We ran PBEsol on the neutral H interstitial in NaAg2 (Fd-3m) (24-atom cell, Ag-rich) (remark: doubtful: it includes the strain energy of another functional's geometry) and found that its formation enthalpy is 0.27 eV.